Computed values

| crystal | symmetry | case | functional | remark | formation energy [eV] |
|---|---|---|---|---|---|
| Sc$_{5}$As$_{3}$ | P6$_{3}$/mcm, No. 193 | neutral Sc vacancy (V$_{\mathrm{Sc}}$) (15-fold site), 48-atom cell, Sc-rich growth conditions | r2SCAN+SOC | doubtful: it includes the strain energy of another functional's geometry | 2.05 |
| Sb$_{2}$SeTe$_{2}$ | P$\bar{1}$, No. 2 | neutral Se on the Te site (Se$_{\mathrm{Te}}$) (site 3 of 3), 30-site supercell, all Δμ = 0 relative to the elemental phases | rVV10 | - | -0.29 |
| MgCdZnSe$_{3}$ | P3m1, No. 156 | neutral Cd on the Zn site (Cd$_{\mathrm{Zn}}$) (site 2 of 2), 48-site supercell, all Δμ = 0 relative to the elemental phases | GAM | doubtful: it includes the strain energy of another functional's geometry | 0.25 |
| HfTi$_{3}$O$_{8}$ | Immm, No. 71 | neutral Hf on the Ti site (Hf$_{\mathrm{Ti}}$) (site 1 of 2), 36-site supercell, all Δμ = 0 relative to the elemental phases | rSCAN | doubtful: it includes the strain energy of another functional's geometry | -1.35 |
| Sr$_{3}$Zn$_{3}$Al | P$\bar{1}$, No. 2 | neutral Sr vacancy (V$_{\mathrm{Sr}}$) (15-fold site), 28-site supercell, all Δμ = 0 relative to the elemental phases | rev-vdW-DF2 | doubtful: it includes the strain energy of another functional's geometry | 2.10 |
| Cd$_{6}$STe$_{5}$ | P3m1, No. 156 | neutral Cd vacancy (V$_{\mathrm{Cd}}$) (site 1 of 6), 36-site supercell, all Δμ = 0 relative to the elemental phases | r2SCAN+D3(BJ)-ATM | doubtful: it includes the strain energy of another functional's geometry | 3.32 |
| Pb$_{5}$SnS$_{5}$Se | Pm, No. 6 | neutral Pb vacancy (V$_{\mathrm{Pb}}$) (site 5 of 5), 24-site supercell, all Δμ = 0 relative to the elemental phases | r²SCAN | - | 2.16 |
| Nb$_{3}$Se$_{2}$ | - | neutral Nb vacancy (V$_{\mathrm{Nb}}$) (10-fold site) in a sheet, 45-atom cell, Nb-rich growth conditions | r2SCAN+SOC | doubtful | 2.06 |